DFT results

FeGaF5 (C2/m) was studied in SevenNet-0 (machine-learned potential), where its atomic volume equals 13.3 Å3/atom.

A two-dimensional crystal of GeP (C2/m) (1L) was studied in PBE+D3(BJ) (remark: doubtful: the result may owe much to the strain of another method's geometry), where its valence band maximum below the vacuum level equals 5.53 eV.

The (010) surface of Pb2ZrTiO6 (Amm2) (8.0 Å film) was studied in DFT-LDA (remark: doubtful: it includes the strain energy of another functional's geometry), where its surface energy γ equals 0.94 J m⁻².

SnSi3Ge2C2 (Cm) was studied in DFT (PBEsol), where its atomic volume equals 16.4 Å3/atom.

Within RPBE, the (110) face of MnFePdSi (F-43m) (4.1 Å slab) is found to have a density of electronic states g(E) within roughly 0.2 eV on either side of the Fermi level of 0.797 states/eV per atom, a spin polarization near the Fermi level of -34.88 % and a max. atomic spin moment ms of 3.907 Bohr magnetons.

Within SevenNet-0 (machine-learned potential), a neutral B vacancy in WB (C2/c) (32-atom cell, B-rich) is found to have an E_form of 0.59 eV.

The (10-10) face of CdMn3Te4 (P-3m1) (7.3 Å slab) was studied in PET-OMat-S (machine-learned potential) (remark: not the ground state), where its surface energy γ equals 0.25 J m⁻².

Within r2SCAN meta-GGA, Ga2Al2N2AsP (P2) is found to have an atomic volume of 15.6 Å3/atom.